Calculated properties

(201) V4C3 surface (Cmmm) by DFT (PBEsol) → work function 4.35 eV
W3Mo (Fm-3m), (110) surface by r2SCAN meta-GGA → work function 4.79 eV
(211) Mg4Pt7Ga6 surface (Im-3m) by r2SCAN meta-GGA → work function 4.19 eV
(100) NbMo6N4 surface (C2/m) by r2SCAN meta-GGA → work function 3.67 eV